Calculated properties

the reaction Ti(N(CH3)2)3(Cp)* → Ti(CH3NCH2)(N(CH3)2)2(Cp)* + H* on Si-terminated C54-TiSi2(111) precovered with 13.2 H per nm², 1.82 nm² cell by harmonic transition-state theory on RPBE//rev-vdW-DF2 (remark: the layer has a lower arrangement that the search missed; the surface itself rearranges; counts from the reactant's rearranged layer; the top may be too high, as its layer is in a higher form than the reactant's; the search may have missed a lower arrangement of the layer; may include a further rebuilding of the surface; no saddle, and the path may rise further; may be too fast, as any rise to the separated fragments isn't counted) -> log10 of the reactive sticking probability at 300 °C, assuming no blocking by the layer -23.0
a-In–Ga–Zn–O with cation ratio In:Ga:Zn = 2:1:3, Zn atom (bonded to 4 O; 3.11 Å from the defect) at interstitial H (charge -1; as H on metal; nearest metals Zn at 1.7 Å, Zn at 1.9 Å, Zn at 2.5 Å, Zn at 2.8 Å and Zn at 3.1 Å) by r²SCAN (remark: not checked against measurements; a learned potential made the glass; usually not the lowest form at this charge; includes a lasting rearrangement of the glass; without the cell's charged background, about 0.2 eV higher per unit of positive charge; with the core hole its sign may differ) -> ΔEB(Zn 1s, initial state) with respect to the pristine-film Zn average -0.04 eV, initial-state contribution to the Zn 1s binding energy shift, referenced to the same atom with no defect present 0.04 eV
silicon carbodiimide nitride (Si2CN4) (space group Aea2), point defect Mo_Si by DD-RSH-CAM -> zero-phonon transition energy for hole capture by the q = -1 defect 4.50 eV, dFC (hole capture, initial charge state -1) 1.33 eV, mean phonon energy Eph for capture of a hole by the -1 charge state 91 meV, ΔEb (classical, nonradiative hole capture, q = -1) 1.90 eV, luminescence peak if a centre of charge -1 captures a hole radiatively 3.18 eV, full width at half maximum of the emission band at 300 K for hole capture at charge -1 0.84 eV
anatase TiO2 (space group I41/amd), Ni on Ti's site, charge +1, spin 1/2, about Cs symmetry, nucleus: Ti with 6 O at 1.93 to 1.98 Å, 5.55 Å from the atom with the most spin by PBEsol on HSE06 geometries (remark: not checked against measurements; a lower, rearranged state exists) -> CQ(⁴⁷Ti) 7.45 MHz
amorphous InGaZnO4 (cooled at 3 K/ps), O atom (bonded to 1 In, 1 Ga and 1 Zn; 3.00 Å from the defect) at an O vacancy with one H 3.4 Å away (charge -1; as H on metal; the missing O was bonded to 2 Ga and 2 Zn; the metals nearest to the vacant site are Zn at 1.3 Å, Zn at 1.6 Å, Ga at 2.3 Å, In at 2.8 Å and Ga at 3.2 Å) by r²SCAN (remark: not checked against measurements; a learned potential made the glass; it may ionize in a larger cell; metals trap two of the electrons, and in HSE06 such forms are almost never as stable as charge +1; without the cell's charged background, about 0.2 eV higher per unit of positive charge; with the core hole its sign may differ) -> ΔEB(O 1s, initial state) with respect to the pristine-film O average -0.59 eV, initial-state contribution to the O 1s binding energy shift, referenced to the same atom with no defect present -0.29 eV
amorphous In-Ga-Zn oxide (In:Ga:Zn = 1:4:1), Ga atom (bonded to 5 O; 3.43 Å from the defect) at an O vacancy (charge 0; the missing O was bonded to 1 In and 3 Ga; nearest metals Ga at 1.5 Å, Ga at 2.0 Å, Ga at 2.4 Å, In at 2.5 Å and Ga at 3.2 Å) by HSE06 on r2SCAN geometries (remark: such values missed their lab check; a learned potential made the glass; the sign means little, as η is near 1) -> ⁷¹Ga quadrupole coupling constant (C_Q) -12.3 MHz
Mo(110)/m-HfO2(010)/Mo(110) (+5.6 O/nm²), O atom (bonded to 1 Hf at 1.97 Å and 2 Mo at 2.03 to 2.09 Å; 3.4 Å from the defect's centre; 1.3 Å outside the electrode's outer plane) at Y on Hf's site (3.0 Å into the monoclinic HfO2(010) from the electrode's outer plane) in a stack by LAK ΔSCF on r2SCAN geometries (remark: atoms' shifts narrowly missed their lab check; one small model of the interface; atoms move off their sites; the shift's zero is unsure by a few tenths of an eV) -> O 1s core-level shift relative to the mean binding energy 3 to 5.5 Å from the metal in defect-free monoclinic HfO2(010) -0.28 eV
aluminum (Al) (space group Fm-3m), vacancy-mediated migration of Y, Al-site substitutional–vacancy pair, vacancy also on the Al site by r²SCAN (remark: not checked against measurements) -> activation energy for migration in three dimensions 0.64 eV, peak energy of the highest impurity–vacancy exchange step, measured from the most strongly bound impurity–vacancy pair 0.44 eV, impurity–vacancy binding energy (positive if attractive) 0.22 eV
ordered Hf0.5Zr0.5O2 (space group P2_1), point defect Ce_Zr, ordered alloy by HSE (remark: less sure for a partly filled d or f shell; a charge may not be stable; the carriers may be the host's own; the host's gap may be too narrow; not checked against measurements) -> trap depth Ec − Et (1−/2−) 0.11 eV
MgO (space group Fm-3m), N on O's site next to Na on Mg's site, charge +3, spin 1/2, about C1 symmetry, nucleus: Na with 5 O at 2.13 to 2.27 Å and 1 N at 2.31 Å, part of the defect, 2.31 Å from the atom with the most spin by DD-PBE0 on HSE06 geometries -> CQ(²³Na) 3.82 MHz, spin density integrated over the atom's Voronoi cell 0.000 electrons
cobalt (Co) (space group P6_3/mmc), freestanding NW (wire axis ∥ [2-1-10], D = 1.52 nm), 43 atoms per period by r2SCAN on rescaled PBEsol geometries (remark: not checked against measurements) -> energy per atom relative to the bulk crystal at 0 K 0.444 eV per atom, energy relative to bulk, normalised to the nominal surface area (T = 0 K) 2.56 J/m^2
As vacancy near the interface of pseudomorphic In0.5Ga0.5P on GaAs(001), 2.1 Å into the GaAs from interface 1, at a site bonded to 4 Ga, Fermi level at the VBM of GaAs, against grey As by r²SCAN (remark: one site in one model; the defect moves or rebonds away from this site; not converged with the cell's size; not checked against measurements) -> defect formation energy in charge state -3 5.67 eV
(2×1) dimer reconstruction of silicon (100) bearing one chemisorbed hydrogen atom on each dimer atom, reaction Si-H* + Al(NMe2)3 → Si-Al(NMe2)2* + HNMe2 (ligand exchange on a hydrogen-ended surface), lateral cell size 1.18 nm² by transition-state theory on HSE06-D3(BJ)//r2SCAN+rVV10 with a ωB97M-V cluster correction (remark: not checked against measurements) -> log10(k/s⁻¹) from the adsorbed state at 100 °C 0.4, log10(k/s⁻¹) from the adsorbed state at 200 °C 3.0, log10(k/s⁻¹) from the adsorbed state at 300 °C 4.8, log10(k/s⁻¹) from the adsorbed state at 400 °C 6.0
reaction Ir(cod)(Cp)* + H* → Ir(cod)* + CpH* on Ir(211), cod: 1,5-cyclooctadiene by harmonic transition-state theory on rev-vdW-DF2 (remark: this method missed its lab check on barriers; an adsorbate's ring lies on the surface, and has nearly left its metal; the saddle is only one stage's, and another may be higher; the barrier may be far too high, as the path may not begin at the reactant's lowest pose; DFT didn't follow the whole path) -> log10 of the site-normalized forward rate constant in s⁻¹ at unit coverages, 200 °C -17.8, log10 of the site-normalized forward rate constant in s⁻¹ at unit coverages, 300 °C -12.3, log10 of the site-normalized forward rate constant in s⁻¹ at unit coverages, 400 °C -8.5
a bilayer of MoSSe (Se-Mo-S from the bottom) on MoSSe (S-Mo-Se from the bottom) in AbA BcB stacking, at -2% biaxial strain, sites lettered from the bottom, anions in capitals by rev-vdW-DF2 (remark: not checked against measurements; sensitive to the choice of valence shells) -> d_int (distance between the layers' facing atomic planes) 3.249 angstrom
the reaction MoCl5(g) + 11/2 SiHCl3(g) + H2(g) → MoSi2(s) + 7/2 SiCl4(g) + 15/2 HCl(g) by ωB97M-V with measured sublimation enthalpies and rev-vdW-DF2's formation energy of the solid (remark: this method missed its lab check) -> reaction enthalpy at 298 K -0.64 eV
HfO2 with the monoclinic P21/c structure, Er acceptors on 6.25% of the cation sublattice, O-site vacancies (1.56%) providing charge compensation, in-plane cell vectors of the polar phase's (111) plane scaled by +2% biaxial strain, own orientation of lowest energy, one special quasi-random Hf30Er2O63 cell by HSE06 on r2SCAN+rVV10 geometries (remark: not checked against measurements; 4f levels left out) -> ΔE_HOMO relative to the polar Pca2_1 film, aligned at the anions -0.16 eV, conduction band minimum relative to that of the polar Pca21 film (aligned at the anions) 0.11 eV
AlH2Cl(a) → AlHCl(a) + H(a) on the Al-terminated (10-11) face of Ni2Al3 by harmonic transition-state theory on rev-vdW-DF2 (remark: this method missed its lab check on barriers) -> log10 k_fwd (s⁻¹) at 200 °C 8.6, log10 k_fwd (s⁻¹) at 300 °C 9.4, log10 k_fwd (s⁻¹) at 400 °C 10.0, common logarithm of the rate constant of the back reaction in s⁻¹ per site, at 300 °C and unit coverages 8.9, log10 of the reaction probability per gas-surface collision at 300 °C 0.0
the second transition state in the aqueous cleavage of the Si-O bond of Si(OSiH3)2(O⁻)-OSiH3 (a cluster model of SiO2 in an alkali) by OH⁻, 3 further explicit waters, etchant at 1 mol/L, associative path; at this point: Si-O breaks by ωB97M-V/SMD//B3LYP-D4 (remark: continuum solvation is poor at so high a charge) -> Wiberg index of the scissile Si–O bond to the leaving group 0.25, intrinsic atomic orbital partial charge on the central silicon atom 1.82 e, q_IAO(leaving O) -1.04 e
amorphous In-Zn mixed oxide with a molar In-to-Zn ratio of 1:3, H atom (neighbours Zn at 1.70 Å (which has 3 O), Zn at 1.89 Å (2 O); nearest O at 2.78 and 2.85 Å) at an O vacancy holding one H (charge -1; as H on metal; the missing O was bonded to 1 In and 3 Zn; nearest metals Zn at 1.5 Å, Zn at 1.9 Å, In at 2.2 Å, Zn at 2.7 Å and Zn at 2.9 Å) by r²SCAN (remark: such values missed their lab check, which had only other elements; a learned potential made the glass; it may ionize in a larger cell; metals trap two of the electrons, and in HSE06 such forms are almost never as stable as charge +1) -> C_Q(²H) 0.052 MHz, EFG asymmetry parameter η 0.20
reaction AlH3(N(CH3)3)* → AlH2(N(CH3)3)* + H* on Al/Sc-terminated Al3Sc(111) precovered with 5.2 I per nm², lateral cell area: 1.16 nm² by rev-vdW-DF2 -> dTS(Al-H), breaking bond 2.05 angstrom, imaginary frequency of the transition state (magnitude, rigid slab) 222 cm⁻¹, Q_ads^TS (Bader, net) -0.30 e, ZPE correction to the forward barrier -0.02 eV
α-alumina (space group R-3c), Ga_Al–O_i, charge +1, spin 1/2, about C1 symmetry, nucleus: Ga with 5 O at 1.82 to 2.07 Å, part of the defect, 2.5 Å from the atom with the most spin by PBEsol on HSE06 geometries (remark: the isotropic part lacks core polarization) -> A_iso(⁶⁹Ga) -9.36 MHz, ⁶⁹Ga anisotropic hyperfine parameter b (A∥ = a + 2b) -0.63 MHz
the aqueous cleavage of the Si-O bond of Si(CH2CH2CF3)(CH3)2-OSiH3 (a cluster model of a silylated oxide or low-k film) by F⁻, 3 further explicit waters, etchant at 1 mol/L, associative path by ωB97M-V/SMD//B3LYP-D4 (remark: this method missed its lab check) -> ΔG(separated reactants → reactant complex) at 25 °C 37.2 kJ mol⁻¹, Gibbs energy of activation Δ‡G for TS1 measured from the isolated reactants (formation of the Si-F bond, 25 °C) 85.1 kJ mol⁻¹, G_rel of the intermediate (adduct, 25 °C, separated reactants as reference) 75.5 kJ mol⁻¹, Gibbs free energy change ΔG on going from the separated reactants to the second TS (Si–O scission) at 25 °C 80.7 kJ mol⁻¹, G(product complex) − G(separated reactants) at 25 °C 56.6 kJ mol⁻¹
clean (110) facet of NiAl, ordered monolayer of C6H6O (R-OH → RO* + ½ H2, R = phenyl), areal density 3.46 nm⁻², 2-molecule supercell by rev-vdW-DF2 (remark: this kind of calculation missed its lab check) -> adlayer thickness from the outermost atom of the uncoated surface to that of the adsorbates, disregarding hydrogen 5.5 angstrom